Calculated properties

When the gas-phase dissociative ionization e⁻ + SnH2(NMe2)2 → SnH(NMe2)2 + H⁺ + 2 e⁻ is calculated with CCSD(T)//ωB97X-D3(BJ) (remark: not checked against measurements), the thermochemical threshold energy at 0 K is 16.60 eV.